DFT results

Within r2SCAN+rVV10 with HSE06 band edges, Fm-3m CaO(100) on P-43m Cu3TaS4(100) is found to have an E_c(CaO) - E_c(Cu3TaS4) of 1.94 eV.